Relaxed structures from a DFT study of Y on La's site next to a vacancy of O in La2O3 (P-3m1); on the O site with 6 La at a mean 2.73 Å

They can include metastable forms, forms that only their symmetry keeps from distorting, and reference structures, such as a clean host or a free molecule. Many lattices were held, and may come from another functional. Learned potentials proposed many of the starting structures, and made any amorphous part.

A supercell with the defect (47 La, 71 O and 1 Y atoms, charge +1, net moment 1 μB), relaxed in HSE06:
119
Lattice="0 13.6321 0 11.8057 -6.816 0 0 -6.816 -12.254" pbc="T T T"
O 7.877 -6.821 -12.243
O 9.817 -3.411 -12.233
O 0.008 0.025 -12.243
O 3.934 0.021 -12.23
O 7.856 -0.016 -12.238
O 5.913 3.402 -12.241
La 0.06 -4.574 -10.784
La 6.006 -8.012 -10.702
La 9.879 -7.956 -10.742
La 7.851 -4.562 -10.748
La 3.917 -4.466 -10.705
La 11.774 -4.542 -10.741
La 9.777 -1.156 -10.736
La 1.964 -1.075 -10.733
La 5.889 -1.106 -10.735
La 7.899 2.247 -10.736
La 3.95 2.297 -10.747
La 1.891 5.655 -10.711
O 7.927 -9.116 -10.072
O 2.03 -5.717 -10.069
O 5.845 -5.718 -10.138
O 9.826 -5.687 -10.085
O 0.039 -2.276 -10.114
O 7.833 -2.281 -10.085
O 11.766 -2.262 -10.095
O 3.914 -2.247 -10.086
O 9.864 1.114 -10.111
O 1.961 1.175 -10.091
O 5.915 1.154 -10.076
O 3.94 4.609 -10.143
O 5.944 -7.977 -8.306
O 9.872 -7.955 -8.305
O 0.029 -4.556 -8.321
O 7.838 -4.561 -8.321
O 3.944 -4.515 -8.279
O 11.784 -4.534 -8.295
O 1.974 -1.099 -8.302
O 5.881 -1.115 -8.286
O 9.803 -1.143 -8.306
O 3.943 2.299 -8.316
O 7.899 2.26 -8.285
O 1.941 5.65 -8.296
La 5.895 -5.702 -7.659
La 0.028 -2.285 -7.659
La 9.876 1.125 -7.662
La 1.959 1.173 -7.652
La 3.941 4.559 -7.657
La 9.816 -5.688 -7.649
La 3.923 -2.253 -7.623
La 7.839 -2.283 -7.639
La 11.77 -2.265 -7.631
La 5.916 1.162 -7.641
La 7.916 4.537 -7.621
La 1.973 7.935 -7.643
O 11.793 -0.01 -6.16
O 3.944 6.777 -6.157
O 7.891 -6.821 -6.148
O 1.96 -3.399 -6.136
O 5.908 -3.397 -6.113
O 9.799 -3.402 -6.128
O 0.013 0.018 -6.096
O 3.91 0.03 -6.069
O 7.853 -0.007 -6.088
O 1.971 3.392 -6.117
O 5.917 3.41 -6.125
O 9.882 3.425 -6.117
La 9.867 -7.939 -4.598
La 3.939 -4.56 -4.631
La 7.858 -4.54 -4.604
La 11.785 -4.539 -4.64
La 1.98 -1.089 -4.596
La 5.901 -1.123 -4.592
La 9.817 -1.123 -4.604
La 3.913 2.242 -4.595
La 7.892 2.277 -4.627
La 5.906 5.65 -4.604
La 1.966 5.653 -4.601
La 0.016 9.112 -4.603
O 9.828 -5.672 -3.95
O 3.924 -2.293 -3.954
O 11.794 -2.265 -3.964
O 9.858 1.149 -3.956
O 7.894 4.554 -3.957
O 1.97 7.93 -3.97
O 5.897 7.929 -3.967
O 7.847 -2.262 -3.924
O 1.927 1.166 -3.917
O 5.917 1.161 -3.94
O 3.933 4.499 -3.924
O 0.048 11.391 -3.913
O 7.859 -4.549 -2.164
O 9.836 -1.126 -2.165
O 0.019 2.264 -2.202
O 7.893 2.284 -2.182
O 5.893 5.652 -2.164
O 0.02 9.113 -2.163
O 3.935 9.065 -2.189
O 5.857 -1.108 -2.117
O 2.037 -0.999 -2.099
O 3.854 2.153 -2.1
O 1.969 5.656 -2.149
O 9.864 5.693 -2.142
La 3.92 -2.342 -1.559
Y 1.856 1.203 -1.647
La 5.957 1.187 -1.553
La 9.85 -5.659 -1.52
La 7.864 -2.269 -1.508
La 11.793 -2.289 -1.526
La 9.864 1.149 -1.52
La 3.924 4.479 -1.512
La 7.888 4.558 -1.518
La 1.963 7.935 -1.522
La 5.905 7.924 -1.524
La 0.054 11.406 -1.508
O 0.114 0.097 -0.055
O 1.949 3.267 -0.05
O 9.86 -3.417 -0.043
O 5.879 3.39 -0.027
O 1.972 10.257 -0.033
